W_Si at the (114)[1-10] symmetric tilt grain boundary in C11b WSi2, one antisite atom per 0.82 nm² by RPBE (remark: not checked against measurements; the fracture surfaces are metastable) → E_seg(free surface) − E_seg(interface) per antisite atom in the Rice-Wang model, with E_seg negative if bound and the most stable site on either fracture surface 0.21 eV
Mo substituting for Si at the (211) twin boundary in C11b MoSi2, one antisite atom per 0.85 nm² by RPBE (remark: not checked against measurements) → change in interfacial cohesion per antisite atom from the Rice-Wang thermodynamic model (negative = embrittling), antisite atom staying in the site where the cleavage finds it 0.71 eV
Si on the Ni sublattice at the Σ5 (210)[001] symmetric tilt GB of NiSi2 with the fluorite structure, one antisite atom per 1.30 nm² by r2SCAN meta-GGA (remark: not checked against measurements; the fracture surfaces are metastable; the cut leaves faces that lie above the crystal's plain ones) → E_seg(free surface) − E_seg(interface) per antisite atom in the Rice-Wang model, with E_seg negative if bound and the most stable site on either fracture surface -0.83 eV, change in work of separation normalized by interface area, antisite atom at its most stable site on either fracture surface -0.10 J/m², antisite segregation energy to the free surface relative to a substitutional site in bulk NiSi2, most stable site on either fracture surface (negative if bound) -2.40 eV
Ti substituting for Si at the (101) twin boundary in C54 TiSi2, one antisite atom per 0.80 nm², with a the shortest axis and c the longest by RPBE (remark: not checked against measurements) → E_seg(free surface) − E_seg(interface) per antisite atom in the Rice-Wang model, with E_seg negative if bound and the most stable site on either fracture surface -0.74 eV